First-principles data

TmNiAl4 (space group Cmcm, no. 63) / r2SCAN meta-GGA / unscreened free-carrier plasma energy ħω_p: 4.45 eV / minimum unscreened ħω_p over polarizations: 2.85 eV / ħω of the lowest plasmon: 16.04 eV / solar absorptance αs (opaque): 38 % / daylight transmittance of a 10 nm film: 17 % / width of the hyperbolic region: 0.00 eV
copper(I) dicyanamide (space group Cmcm, no. 63) / GW (G0W0@r2SCAN) / Z(VBM): 0.69 / quasiparticle renormalization factor Z at the CBM: 0.80
CsRu(PO4)2 (space group R-3, no. 148) / r2SCAN meta-GGA / electron density-of-states effective mass: 6.2 m₀ / CB effective density of states at 300 K: 3.9e+20 per cm³ / separation between the lowest conduction band and the next one of the same spin: 0.16 eV / effective mass of a hole (m*h): 4.5 m₀ / hole DOS mass mdh: 4.1 m₀ / effective density of states in the valence band at 300 K: 2.1e+20 per cm³
Co8Au (space group I4/mmm, no. 139) / r2SCAN meta-GGA / abs. cross section per particle volume (small sphere in water, 400–700 nm): 15 μm²/μm³ / abs. cross section per particle volume (small sphere in water, 700–1350 nm): 3.3 μm²/μm³
BaCaAu2 (space group Amm2) / r2SCAN meta-GGA / partial DOS of Ba 5d states at EF per eV and Ba atom: 0.93 / partial DOS of Ca 3d states at EF per eV and Ca atom: 0.52 / partial DOS of Au 5d states at EF per eV and Au atom: 0.039
C3H9Cl3GaSb (space group Pnma) / r2SCAN+rVV10 / calculated lowest direct energy gap with spin–orbit effects: 4.73 eV
GaAl14Ge (space group Amm2, no. 38) / r2SCAN meta-GGA / minimum Al–Ge interatomic distance: 2.80 Å / shortest Al–Al bond length: 2.82 Å / minimum Ga–Al interatomic distance: 2.82 Å
ordered Ga0.2Al0.8P (space group Imm2, no. 44) / r2SCAN + spin-orbit coupling / VB split-off energy: 0.063 eV / VB spin splitting: 0.00 meV / conduction band spin-splitting energy: 0.00 meV
LiTlPu2O8 (space group Cmmm, no. 65) / r2SCAN shifted to the HSE06 gap / na(589 nm): 2.42 / refractive index along the b axis at 589 nm: 2.17 / index of refraction along c at a wavelength of 589 nm: 3.48
Ba3U4O12 (space group C2/m, no. 12) / HSE06 hybrid DFT / calculated band gap: 2.3 eV
TlRuO4Cl (space group C2/m, no. 12) / r2SCAN+rVV10 / hole effective mass mh* at 22° from the (001) normal: 2.5 m₀ / m*h,b: 2.7 m₀ / hole mass mh at 5 degrees from [10−1]: 3.9 m₀
CsInGa2Cl8 (space group P-3, no. 147) / r2SCAN+rVV10 / valence-band hole effective mass within the ab plane: 15 m₀ / effective mass of holes in the c direction: 1.9 m₀